DFT results

N dangling bond bonded to two Si, close to the interface of Si₃N₄ on (001) Si, 1.6 Å into the amorphous Si3N4 from interface 1, total charge 0, reaction: N-H → bare N + H on a nearby anion
functional: RPBE
remark: one path at one site in one model; not checked against measurements
forward reaction barrier: 1.17 eV
reverse reaction barrier: 0.21 eV
energy change of the reaction (products minus reactants): 0.96 eV

hexagonal Ru (P6₃/mmc, #194), cleavage along a (0001) plane doped with Mg at Ru sites, Γ_Mg = 3.95 nm⁻² (1 per 4 primitive 2D cells), cell charge q = 0, cleaved between atomic planes spaced by 2.13 Å
functional: DFT (r2SCAN)
remark: this method missed its lab check
relaxed ΔW_sep per Mg atom (bulk-to-surface E_seg, negative if embrittling): -1.50 eV
relaxed (W_sep − W_sep,pure)/W_sep,pure: -16.6 %

Ti on W's site in amorphous W4N, mean over sites
functional: PBEsol on r2SCAN geometries
remark: not checked against measurements; a learned potential made the glass
E_sub (vs. bulk Ti and bulk W): -0.87 eV

CHCO* → CHC* + O* on Pt(111)
functional: harmonic transition-state theory on RPBE//rev-vdW-DF2
200 °C forward rate constant, log10(k/s⁻¹): -20.9
300 °C forward rate constant, log10(k/s⁻¹): -15.0
400 °C forward rate constant, log10(k/s⁻¹): -10.9
log10 of the reverse reaction rate per site in s⁻¹ at unit coverages and 300 °C: 2.4

a free-standing (0001) film of 4 cation layers cut from α (corundum, R-3c) Al2O3, indexed on a 4.8 × 4.8 × 13.0 Å cell, bare
functional: r2SCAN+rVV10
remark: not checked against measurements
interlayer separation Δz between cation planes 1 and 2 (plane 1 at the surface, two-face average): 1.728 angstrom
interlayer separation Δz between cation planes 2 and 3 (plane 1 at the surface, two-face average): 2.298 angstrom

gaseous TaCl2(OH)⁻, doublet, anion of: dichloro(hydroxo)tantalum
functional: ωB97X-D3(BJ)
Hirshfeld charge of the tantalum atom: -0.04 e
charge on each chlorine atom by Hirshfeld partitioning: -0.34 e
total Hirshfeld charge on the hydroxido ligand: -0.28 e
Hirshfeld spin population on the Ta atom: 0.89
Hirshfeld spin population on each Cl atom: 0.06
Hirshfeld spin on the coordinated OH group: 0.00

monoclinic indium gallium zinc oxide InGaZnO₄ (P2/m, #10), gallium-on-indium antisite, Ga and Zn ordered in rows, charge 0, on the In site with 6 O at 2.17 to 2.23 Å, atom: O with 2 Ga at 1.94 to 2.12 Å and 2 In at 2.22 Å, 2.1 Å from the defect
functional: PBEsol ΔSCF on r2SCAN geometries
remark: such values missed their lab check
O 1s XPS chemical shift vs. the equivalent site in the defect-free crystal: -0.03 eV
O 1s XPS chemical shift vs. the mean of all oxygen sites in the defect-free crystal: -0.15 eV

HF-assisted hydrolysis of the Si–F bond in SiH₃-F in aqueous solution, 3 additional explicit water molecules, 1 M etchant, associative mechanism
functional: ωB97M-V/SMD//B3LYP-D4
remark: this method missed its lab check
Eel(reactant complex) − Eel(separated reactants): -23.7 kJ mol⁻¹
electronic energy of the adduct intermediate relative to the separated reactants: -25.2 kJ mol⁻¹
second-transition-state electronic energy ΔE measured from the isolated reactants (Si–F bond scission accompanied by 5 H transfers): 17.7 kJ mol⁻¹
electronic energy of the post-reaction complex with respect to the separated reactants: -1.4 kJ mol⁻¹

defective anatase TiO₂ (16 f.u. cell, 4 Ti → Ta, 1 Ti vacancy), space group C2, fully optimized lattice, most stable atomic arrangement found, axes referred to ideal anatase with a ≤ b
functional: DFT (LDA)
remark: not checked against measurements
unit-cell dimension a: 3.801 angstrom
b lattice parameter: 3.801 angstrom
lattice constant c: 9.398 angstrom
V per formula unit: 33.95 Å^3
maximum deviation from 90° of the angles between lattice vectors: 0.1 °

α-cristobalite SiO₂ (101) with silanol number αOH = 4.9 nm⁻² (single silanols), Si atom (in C4H11NSi; bonded to H and N, and to O of the surface) of the adsorbed product of the step O-SiH2(NEt2)* + H → O-SiH(NEt2)* + H2 (earlier: SiH2(NEt2)2 binds at O-H and loses NEt2 as HNEt2), 0.61 nm⁻² coverage
functional: r2SCAN+rVV10
remark: the product may have lower forms
Si–H bond length: 1.50 angstrom
Si–N bond length: 1.75 angstrom
r(Si_ads–O_surf): 1.64 angstrom
height z (z = 0 at the top heavy atom of the adsorbate-free surface): 1.5 angstrom

the third intermediate in the aqueous cleavage of the Si-N bond of Si(OH)3-NHCH3 (a cluster model of SiCN) by F⁻, 3 further explicit waters, etchant at 1 mol/L, associative path; at this point: adduct
functional: ωB97M-V/SMD//B3LYP-D4
Wiberg bond index of the Si–N bond to the leaving group: 0.37
intrinsic atomic orbital (IAO) charge on the Si center: 1.86 e
IAO partial charge of the leaving nitrogen atom: -0.62 e
Wiberg index of the Si–F bond just formed: 0.48

SiH₂SiH₂ on tetragonal WSi₂(112) with Si termination
functional: r2SCAN+rVV10//rev-vdW-DF2
remark: the same calculation in rev-vdW-DF2 missed its lab check; some starts fell apart, so it may be short-lived
E_form using SiH₄ gas and H₂ gas as references: -1.24 eV

Al(CH₃CH(CH₂)CH₃)2(acac) adsorbed on the Al/Sc-terminated Al₃Sc(111) surface, acac: acetylacetonate
functional: optB88-vdW//rev-vdW-DF2
remark: the same calculation in rev-vdW-DF2 missed its lab check
adsorption energy, with more negative values meaning stronger binding: -1.73 eV
formation energy taking Al(s), CH₄(g), H₂O(g) and H₂(g) as the reference states: 6.40 eV

the reaction SiH4* + Cl* → SiH3* + HCl* on Si/Ti-terminated Ti5Si3(0001)
functional: RPBE//rev-vdW-DF2
remark: not checked against measurements; its magnetic state may differ from rev-vdW-DF2's; the program warned about an electronic state
ΔrE for separately adsorbed species: 2.35 eV

B2 YAg, relaxed using the r2SCAN functional
functional: LAK
ballistic conductance per unit area across the (001) plane: 0.549 ×10¹⁵ S/m²
ballistic conductance per unit area across the (110) plane: 0.608 ×10¹⁵ S/m²
ballistic conductance per unit area across the (111) plane: 0.625 ×10¹⁵ S/m²

silylation channel of the gas-phase SnCl₄ + Si₂H₆ reaction leading to Sn(SiH₃)Cl₃ + SiH₃Cl
functional: transition-state theory with Eckart tunneling on r2SCAN-D4//ωB97X-D3(BJ)
remark: not checked against measurements
base-10 logarithm of the limiting high-pressure rate constant k∞ in cm³ molecule⁻¹ s⁻¹ at 100 °C: -36.2
base-10 logarithm of the limiting high-pressure rate constant k∞ in cm³ molecule⁻¹ s⁻¹ at 200 °C: -31.5
base-10 logarithm of the limiting high-pressure rate constant k∞ in cm³ molecule⁻¹ s⁻¹ at 300 °C: -28.4
base-10 logarithm of the limiting high-pressure rate constant k∞ in cm³ molecule⁻¹ s⁻¹ at 400 °C: -26.2

diamond cubic Si (Fd-3m), Sn on Si's site next to interstitial N, charge 0, spin 1/2, about Cs symmetry, nucleus: N with 3 Si at 1.73 to 1.76 Å, part of the defect, 1.73 Å from the atom with the most spin
functional: r2SCAN on HSE06 geometries
remark: sensitive to the k-mesh
e²Qq/h (¹⁴N): -2.33 MHz
net unpaired spin inside the atomic Voronoi polyhedron: 0.012 electrons

amorphous Ta₂O₅ with an areal OH density of 4.7 groups/nm², reaction O-Hf(NEtMe)3* + H2O → O-Hf(NEtMe)2(OH)* + HNEtMe (co-reactant's ligand exchange; following O-H* + Hf(NEtMe)4 → O-Hf(NEtMe)3* + HNEtMe; the grafted Hf is bonded to one O and one OH of the surface), 1.27 nm² slab cell
functional: RPBE//r2SCAN+rVV10
remark: r2SCAN+rVV10 missed its lab check on barriers; a barrierless path may exist; a higher saddle may lie on the way; one patch of a glass that a learned potential made
activation barrier relative to the adsorbed state: 0.55 eV
transition state energy with respect to the isolated reactants: 0.12 eV
Ea,rev (from adsorbed products): 1.05 eV
energetic span of the reaction path, desorption included (largest rise from any state to a later one): 0.55 eV

polar o-ZrO₂ with 6.25% of the cations replaced by Nd and 1.56% of the O sites left vacant as compensation, σ = 0, Zr₃₀Nd₂O₆₃ SQS (one configuration), homogeneous P reversal through Pbcm, O anions traversing the metal planes
functional: DFT (r2SCAN)
remark: not checked against measurements
ferroelectric switching energy barrier: 136.1 meV per formula unit
energy difference between the reversed and initial states at fixed dopant positions: 4.5 meV per formula unit
Ps along c (ΔP/2): 67.3 μC cm⁻²

atomic H adsorbed on TiN(111), with a full layer of O in the places of the next N, and H on one O in three, adsorbate density 1.08 nm^-2
functional: r2SCAN+rVV10
remark: an idealized termination; at best metastable, as a reacted form is lower in r2SCAN+rVV10
net atoms-in-molecules (Bader) charge on the adsorbate: 0.59 e
work function change upon adsorption: -0.52 eV
absolute net spin population of the adsorbate from Hirshfeld analysis: 0.00 Bohr magnetons

isolated system of one neutral germanium atom and one neutral barium atom, lowest electronic state found, head-on collision, vs. center-of-mass energy
functional: scalar-relativistic LDA
remark: not checked against measurements
r_min at 1 eV: 2.045 angstrom
r_min at 3 eV: 1.928 angstrom
r_min at 10 eV: 1.719 angstrom
r_min at 30 eV: 1.473 angstrom
r_min at 100 eV: 1.171 angstrom
r_min at 300 eV: 0.908 angstrom

amorphous HfO2 with 6.7 OH per nm², full inhibitor layer of aniline (bound by aniline + OH* → C6H6N* + H2O), 1.19 nm² cell, 4.2 molecules per nm²
functional: HSE06-D3(BJ)//r2SCAN+rVV10
remark: r2SCAN+rVV10 missed its lab check on layers' densities and losses; one patch of a glass that a learned potential made; the full layer is unfavourable at 200 °C and 100 Pa
mean ΔEr per molecule: 0.18 eV
reaction energy of re-inserting the least stable molecule into the layer: 0.54 eV

P-doped Σ7 (321)[1̄11] symmetric tilt grain boundary in fcc Ir, optimal segregation site, A = 0.83 nm² per solute atom
functional: DFT (r2SCAN)
shortest P-Ir distance from the solute: 2.33 angstrom
net Bader charge of the P solute: 0.24 e
atomic volume of the P solute (Voronoi): 15.2 Å^3

isolated system of one neutral osmium atom and one neutral lead atom, lowest state found, referenced to the free atoms
functional: scalar-relativistic Hartree-Fock
remark: not checked against measurements
V(r = 1 Å): 368.5 eV
V(r = 1.1 Å): 238.2 eV